Simulation summary

Compound  Symmetry  Case  Method  Remark  Formation energy [eV/atom]
GaFeN8  P-1  -  SevenNet-l3i5 (machine-learned potential)  -  0.63
KClF2  R-3m  -  RPA@r²SCAN  -  -1.74
iron diboride (FeB2)  Pmmn  -  r2SCAN  -  -0.11
Zn2CdTe3  Cmc21  -  LDA  -  -0.26
LuScIn4S8  C2/m  -  r2SCAN  -  -1.22
Ge8SnSi  Cm  -  HSE06  doubtful: it includes the strain energy of another functional's geometry  0.03
SrRuCuSi2  I-4m2  -  AM05  -  -0.43
SrGdZn2Ga2  P-3m1  -  PET-OMat-S (machine-learned potential)  -  -0.50
TiNbSiGe  Pmm2  -  AM05  doubtful  -0.46
Sr2CaPd3Si6  C2/m  -  PBEsol  -  -0.65
ZrTiSi4  Amm2  -  PBEsol  -  -0.71
KLiPdO2  C2/m  -  TPSS  doubtful: it includes the strain energy of another functional's geometry  -1.09
Sc2HfLi  P4/mmm  -  r2SCAN  -  0.08
MgGaAlSe2STe  P1  -  PBEsol+D3  -  -0.85
Zr2Nb4C3  P-3m1  -  PET-OMAD-S (machine-learned potential)  -  -0.57
SnPt2S2Se4  C2  -  optB86b-vdW  doubtful: it includes the strain energy of another functional's geometry  -0.42
TiAuCuZn  F-43m  -  r²SCAN+SOC  -  -0.31
BaPt4Cd  F-43m  -  optB86b-vdW  -  -0.50
PbHg3ZnTe5  R3m  -  HSE06  -  -0.32
MgLaNS  P4/mmm  -  LAK  -  -1.44
La2VAsO8  I-4m2  -  r2SCAN  -  -2.99
ScIrRh6  Fm-3m  -  r²SCAN+SOC  -  -0.40
Ca4Au4AsP3  Imm2  -  r²SCAN+SOC  doubtful: it includes the strain energy of another functional's geometry  -1.02
molybdenum diarsenide (MoAs2)  C2/m  initially C2/m  r2SCAN  -  -0.28
Sc2C3N6  C2/m  -  r2SCAN  -  -0.86
Ta2S5  Cmmm  -  r²SCAN+D3(BJ)-ATM  -  -0.83
half-Heusler HfIrSb  F-43m  -  r2SCAN  -  -1.07
Ag2HgCl3I  P1  -  PET-OMat-S (machine-learned potential)  -  -0.61
VGa  Cmmm  -  HSE06  doubtful: it includes the strain energy of another functional's geometry  -0.33
LiGeNO  Pmmn  -  LDA  doubtful: it includes the strain energy of another functional's geometry  -1.36
RbScTe2  P63/mmc  -  LDA  -  -1.27
Ag2PbSiS2Se2  C2  -  PBEsol  -  -0.38